Computed values

formula  space group  system  theory  calculated E_gap [eV]
GeSiO₄ (1 0 0)  Cmmm  d_slab = 9.1 Å  HSE06@PBE  4.5